DFT results

Task: estimate the DFT (r2SCAN) result for Ge3SiO8 (space group P21/c).
Answer: magnetization M 0.00 μB/atom

Q: What does DFT (r2SCAN) give for tetragonal La2RuSiAs (space group P4/nmm) (remark: the magnetic order is undecided)?
A: The magnetization M is 0.07 μB/atom.

Q: What does r²SCAN+rVV10 give for tetragonal RbNdTe4 (space group P4/nbm) (remark: 4f moments left out)?
A: The magnetization M is 0.00 μB/atom.

Q: What does r²SCAN+rVV10 give for Y2MgTe4 (space group R-3m)?
A: The magnetization M is 0.00 μB/atom.